First-principles data

the gas-phase reaction AlCl2(OEt) → AlCl2 + OEt was studied in a collision-limit estimate on PBE0-D3(BJ) (remark: not checked against measurements), where its log10 of an upper bound on the high-pressure rate constant in s⁻¹ (200 °C) equals -29.4, its log10 of an upper bound on the high-pressure rate constant in s⁻¹ (300 °C) equals -20.9 and its log10 of an upper bound on the high-pressure rate constant in s⁻¹ (400 °C) equals -14.9.